r2SCAN run on a-Al0.8Ti0.2O1.6/GaN (remark: a learned potential made the glass) finished: insulator density = 3.04 g/cm^3, insulator's high-frequency relative permittivity ε∞ = 3.06
r²SCAN+rVV10 run on Bi2MgO6(110) covered by RbBr(110), coincidence cell 2 finished: W_sep = 0.678 J/m², closest atomic contact across the interface = 2.55 Å, interface dipole potential = -2.60 eV
r²SCAN+rVV10 run on R-3m MgAl2Se4(0001) on P63/mmc WSe2(0001), fit 2 finished: W_sep = 0.257 J/m², closest atomic contact across the interface = 3.63 Å, interface dipole potential = -0.0752 eV
a dielectric-dependent hybrid + spin-orbit coupling run on β-Al0.5In0.5GaO3/β-In0.25Ga1.75O3 on β-In0.25Ga1.75O3(010) finished: ΔEc (β-In0.25Ga1.75O3 relative to β-Al0.5In0.5GaO3) = -0.157 eV, theoretical band gap Eg of β-Al0.5In0.5GaO3 = 4.69 eV, theoretical band gap Eg of β-In0.25Ga1.75O3 = 4.75 eV
r²SCAN+rVV10 run on I-42m Cu2CdGeSe4(001) on Fm-3m SrO(100) finished: W_sep = 0.616 J/m², closest atomic contact across the interface = 1.90 Å, interface dipole potential = 1.20 eV
HSE06 with r²SCAN's spin-orbit shift run on monolayer SnSe2 stacked on monolayer ZnPS3 finished: theoretical band gap Eg of ZnPS3 = 3.43 eV, theoretical band gap Eg of SnSe2 = 1.45 eV
r²SCAN+rVV10 run on YTaO4(001) covered by Al(110), coincidence cell 4 finished: closest atomic contact across the interface = 1.82 Å, interface dipole potential = 0.338 eV
r2SCAN run on manganese boride (Mn5B3) in I4/mcm, No. 140 finished: ρ = 6.97 g/cm^3, energy relative to competing phases = 43 meV atom⁻¹, cohesive energy = 4.64 eV/atom, electronic density of states at the Fermi level N(EF) = 0.40 per eV per atom